Simulation summary

At the B2GP-PLYP-D3(BJ)//ωB97X-D3(BJ) level, the gas-phase dissociation GeCl(NMe2) → Ge(NMe2) + Cl (remark: not checked against measurements) shows a bond cleavage energy at 0 K of 4.17 eV. At the PBEsol level, perovskite SrTiO3 with 2 Sr replaced by Ca in a supercell of 8 formula units (1 SQS, SG Pmm2, stress = 0, pseudocubic a ≤ b ≤ c) (remark: not checked against measurements; the perovskite cell's tilts and polarity may come from its cation order; omits the quantum motion that keeps real SrTiO3 non-polar; includes local shifts around the defects) shows a site-averaged Ti polar displacement δa of 0.000 Å, a mean polar displacement Δ_Ti along b of 0.000 Å and a mean polar off-centring of titanium along the c axis of 0.111 Å. At the transition-state theory on optB88-vdW//r2SCAN+rVV10 level, (1-ethyl-1,4-cyclohexadiene)(ethylbenzene)ruthenium adsorbed on a full inhibitor layer of acetic acid (bound by AcOH + NH2* → C2H3O2* + NH3; 4.3 per nm²), less one molecule per cell, on amorphous Si3N4 with 4.3 NH2 and 4.3 NH per nm² (1.16 nm² cell, gas at 10 Pa) (remark: not checked against measurements; crowded by its periodic images; one patch of a glass that a learned potential made; the slab has a lower form; with estimated vibrations) shows a common logarithm of the fraction of sites occupied by the intact molecule at equilibrium at 250 °C, disregarding reactions of -3.6. According to r2SCAN, an O atom (bonded to 1 In and 3 Ga; to 1 In and 2 Ga without the defect; 2.83 Å from the defect) at interstitial H (charge -1; as a hydroxyl; nearest metals Ga at 2.5 Å, In at 2.7 Å, In at 2.9 Å, In at 2.9 Å and Zn at 3.0 Å) in amorphous InGaZnO4 (a-InGaZnO4) (remark: such values missed their lab check; a learned potential made the glass; it may ionize in a larger cell; metals trap two of the electrons, and in HSE06 such forms are almost never as stable as charge +1; includes a lasting rearrangement of the glass) has a ¹⁷O quadrupole coupling constant (C_Q) of -3.07 MHz and an EFG tensor asymmetry of 0.21. According to r2SCAN, clean, flat fcc Ir(331) surface (p(1×1) cell) (remark: not checked against measurements) has an electron band-switching probability on reflection of 0.38. According to r2SCAN+rVV10, the etch step (*O)SiF3 + H2O(g) + H2O(g) → *OH + H2O(g) + SiF3(OH)(g) (H2O breaking the last Si-O back bond, with a second H2O as the proton's relay; once the site has reacted with 2 HF) on amorphous SiO2 with a surface OH density of 4.1 nm⁻² (surface Si with pre-reaction bonds to F of 1.56, 1.57 and 1.57 Å and to O of 1.60 Å, of which the 1.60 Å one breaks, lateral cell area 1.45 nm²) (remark: one patch of a glass that a learned potential made; one site of one small amorphous model; the surface is metastable, as it has a lower form) has a length of the newly formed O–H bond in the product of 0.98 Å. At the PBEsol + Boltzmann transport with electron-phonon scattering level, beta-MoGe2 [I4/mmm] (remark: the same calculation in r2SCAN missed its lab check) shows a ρph along the a axis at 295 K of 46.9 μΩ-cm, a c-axis phonon-limited resistivity at 295 K of 20.1 μΩ-cm, an electron-phonon resistivity ρe-ph at 295 K (inverse of the orientationally averaged conductivity) of 32.5 μΩ-cm and an electron mean free path at 295 K, ρλ/ρph of 10.6 nm. At the rev-vdW-DF2//r2SCAN+rVV10 level, Sn(NMe2)4 adsorbed on bare InP(110) (coverage 0.68 per nm², intact) (remark: the same calculation in r2SCAN+rVV10 missed its lab check; partly dissociated, with a bond stretched by over 18%; at best metastable, as a reacted form is lower in r2SCAN+rVV10) shows a binding energy to the surface (negative if bound) of -1.92 eV.